compound  space group  theory  remark  θD from elastic constants [K]
orthorhombic BaMg₂Au  Cmcm, orthorhombic  PBEsol  -  204.5
monoclinic Ba₂SrIn₂P₄  C2/m, monoclinic  MACE-MPA-0+D3(BJ) (machine-learned potential)  -  241.8
ScPtAl  Pnma  PBEsol  -  263.5
monoclinic BeGaSiN₃  Cc, monoclinic  r2SCAN  -  921.6
tetragonal Na₅BrI₄  I4/mmm, tetragonal  PBEsol  -  168.7
monoclinic La₂Ti₂O₇  C2/m, monoclinic  PBEsol  -  314.4
orthorhombic BaPd₂Ga  Pmmn, orthorhombic  PBEsol  -  193.6
orthorhombic Ti₄Mn₃Ir  Pmmm, orthorhombic  SevenNet-0 (machine-learned potential)  -  419.6
LiPoO2Br  P21/m  PBEsol  -  224.6
orthorhombic TiRu₄SiGe₂  Pmmm, orthorhombic  r2SCAN  -  441.7
monoclinic BaAgBiSe₃  P2₁/m, monoclinic  PBEsol  -  192.8
monoclinic Ta₅Cu  C2/m, monoclinic  PBEsol  -  263.0
monoclinic Ba₂SrMg₃O₆  C2, monoclinic  HSE06  -  405.6
monoclinic BiAl₃O₆  C2, monoclinic  SevenNet-0 (machine-learned potential)  -  371.7
Cs3K2RbS6  Imm2  r2SCAN  -  120.3
tetragonal Ta₂NbMo₁₃  P4/mmm, tetragonal  r2SCAN  -  434.3
orthorhombic Co₃Ni₂Ag₃  Cmmm, orthorhombic  PET-OMat-S (machine-learned potential)  -  323.1
monoclinic Sc₂Cr₂CSi₂  C2/m, monoclinic  r2SCAN  -  610.2
orthorhombic VW₂GeSi₅  Fmm2, orthorhombic  PBEsol  -  607.0
Mg4ZnCdO6  Pm  optPBE-vdW  -  633.6
monoclinic BaAlNbO₅  C2/c, monoclinic  SevenNet-0 (machine-learned potential)  -  446.5
monoclinic Ca₁₂SnSi₃O₄  Pm, monoclinic  MACE-MPA-0 (machine-learned potential)  doubtful  459.9
VMoFe2  P4/mmm  PBEsol  -  514.4
tetragonal Zr₄Ti₇MnV₄  I4mm, tetragonal  MACE-MPA-0 (machine-learned potential)  -  310.4